r2SCAN meta-GGA predicts that Rb4NaCd3F12 (space group Im-3m) has an average Bader volume per Rb atom of 25.4 Å^3, an average Bader volume per Na atom of 7.8 Å^3, an average Bader volume per Cd atom of 13.1 Å^3 and an average Bader volume per F atom of 15.7 Å^3.